Simulation summary

1. Sn(C$_{2}$H$_{7}$O$_{7}$P$_{2}$)(H$_{2}$O)$_{3}$⁺ (aq), seesaw, singlet, ligand bound by 1 phosphoryl O, protonated at alcohol O and phosphoryl O ×3; ligand, in any protonation state: 1-hydroxyethane-1,1-diphosphonate: B3LYP-D4/C-PCM with 12 explicit outer waters ⟨r(Sn–O_phosphoryl)⟩ 2.139 Å, average Sn–O$_{w}$ bond distance 2.449 Å, hydrogen-bond number N$_{HB}$ (donor: solute, acceptor: outer waters) 6, number of hydrogen bonds accepted from outer-sphere water molecules 5